Computed values

When the band of the rock of CH3 bonded to Si (mixed with the antisymmetric Si-C stretch of CH3 bonded to Si; the 2nd highest in wavenumber of 3 such; 2 modes per cell) at the reacting site before the step O-SiMe3* + WF6 → O-WF5* + SiMe3F (earlier: SiMe3(NMe2) binds at O-H and loses NMe2 as HNMe2) on OH-terminated α-cristobalite SiO2(101) with 4.9 single Si-OH groups per nm² (1.6 nm² supercell) is calculated with r2SCAN+rVV10 (remark: not checked against measurements), the absolute IR intensity A per cell (E-field perpendicular to the surface) is 0.3 km/mol.